Calculated properties

- gas-phase ligand exchange Cu(P(CH3)3)(acac) + AlCl3 → Cu(P(CH3)3)Cl + Al(acac)Cl2, acac: acetylacetonate: ωB97X-D3(BJ) Δ‡S at 298 K and 1 bar (singlet PES, referenced to separated reactants) -200.8 J/(mol K), vibrational zero-point component of Δ‡H on the singlet PES referenced to the separated reactants 4.2 kJ mol⁻¹
- gaseous MoBr2(CO)2, name: dibromodicarbonylmolybdenum: G0W0@ωB97X-D3(BJ)//ωB97X-D3(BJ) (remark: not checked against measurements) binding energy of occupied level 1, counted from the highest, with levels of like energy grouped 8.6 eV, binding energy of occupied level 2, counted from the highest, with levels of like energy grouped 9.1 eV, binding energy of occupied level 3, counted from the highest, with levels of like energy grouped 9.7 eV, binding energy of occupied level 4, counted from the highest, with levels of like energy grouped 10.8 eV, binding energy of occupied level 5, counted from the highest, with levels of like energy grouped 11.1 eV, binding energy of occupied level 6, counted from the highest, with levels of like energy grouped 11.3 eV
- pristine β-Ga2O3(010), reaction GaCl3(PEt3)2* + 3 H* (on O) → Ga vacancy holding 3 H + GaCl3(PEt3)2(g) at a top Ga atom (originally bonded to 3 O), surface area of 1.37 nm² per cell: RPBE//r²SCAN+rVV10 (remark: not checked against measurements; a state may be metastable; crowded by its periodic images; the surface is metastable, as it has a lower form) energy required for desorption of the etch product -0.85 eV
- h-BN, Mg–N complex (Mg(B)–N(B)), at the measured lattice, charge 0, spin 1/2, about C1 symmetry, nucleus: B with 3 N at 1.43 to 1.47 Å, 2.45 Å from the atom with the most spin: DD-PBE0 on HSE06 geometries isotropic component of the boron-11 hyperfine interaction -3.11 MHz, b(¹¹B) (A∥ = a + 2b) 0.76 MHz, CQ(¹¹B) 3.49 MHz, spin-up minus spin-down electron count in the atom's Voronoi cell 0.006 electrons
- the transition state of the gas-phase protolysis Pt(CH3)(cod)I + HI → Pt(cod)I2 + CH4, singlet path; cod: 1,5-cyclooctadiene: ωB97X-D3(BJ) bond-forming H···C distance 1.44 Å, Mayer bond order between the bond-forming H and C atoms 0.34
- bare θ-TaN(0001), ending in Ta, surface Ta atom (bonded to H and 3 N, and to O of the adsorbate; level with the adsorbate-free surface's top heavy atom) beside reacted hexafluoroacetylacetone (enol) (split into C5HF6O2 (on Ta) and H (on Ta)), coverage 1.12 per nm²: r²SCAN on r²SCAN+rVV10 geometries (remark: the surface is metastable, as it has a lower form; other products may be lower) Q_Bader of Ta (ground state) 1.23 e, Bader charge of Ta with the core hole (hole charge included) 0.62 e
- a-Si2N2O terminated by NH2 (1.7 nm⁻²), OH (3.4 nm⁻²) and NH (3.4 nm⁻²), reacted CO (turned into CH2NO (with NH2 from the slab, on Si)), θ = 0.85 nm⁻²: r²SCAN on r²SCAN+rVV10 geometries (remark: one small patch, and a learned potential made the glass; the surface is metastable, as it has a lower form; other products may be lower) ΔE_vac (adsorbate-covered minus adsorbate-free surface) 0.44 eV
- SiCl4* → SiCl3* + Cl* on N-precovered, Si-terminated tetragonal WSi2(112) (7.2 N/nm²), in-plane cell area 1.24 nm²: RPBE//rev-vdW-DF2 (remark: the barrier may be too high, as the path starts above the reactants' lowest state; the saddle has no imaginary mode on a rigid slab; the surface itself rearranges; the layer rearranges into a higher form than its reference, and a lower one may exist) transition-state energy relative to the gas-phase reactant 1.96 eV
- pre-reactive complex for the protonolysis reaction In(OH)Cl2 + H2O → In(OH)2Cl + HCl in the gas phase, singlet state: ωB97X-D3(BJ) hydrogen–chlorine distance for the bond that the reaction forms 3.17 Å, hydrogen-chlorine bond order from Mayer analysis for the bond that the reaction forms 0.00
- perovskite BaTiO3 with 2 K at Ba sites and 2 Ta at Ti sites among 8 formula units, a single stress-free quasirandom cell with Cm symmetry, pseudocubic lattice constants a ≤ b ≤ c: DFT (PBEsol) (remark: not checked against measurements; includes local shifts around the defects) site-averaged Ti polar displacement δa 0.085 Å, average polar displacement of Ti along b 0.085 Å, polar displacement parallel to c averaged over titanium sites 0.138 Å
- thermal ALD of CoSi2 on Si-terminated CoSi2(111) from Co(tmeda)Cl2, then SiH4, then H2, doses: 10 Pa for 2 s then 100 Pa for 10 s then 100 Pa for 10 s, with 5 s purges, tmeda: tetramethylethylenediamine: a mean-field microkinetic model on optB88-vdW//rev-vdW-DF2 (worse than guessing on published processes) (remark: this model missed its lab check; growth from the precursor alone may be false; the precursor already loosens a ligand as it lands; the model has no sink for the precursor's carbon, so any that stays limits growth; some by-products' volatility is assumed; saturation is unsure, as dense layers rebuild the surface; self-limited growth; the amount may depend on the film's assumed reach) net number of Co atoms deposited per unit area per cycle at 400 °C 22 atoms/nm²
- O vacancy in the interface region of nitrided SiO2 on Si(001), 0.9 Å into the Si from interface 1, at a site bonded to 2 Si: HISS (remark: one site in one model; shallow levels aren't counted) stable charge state throughout the Si band gap 0.00 e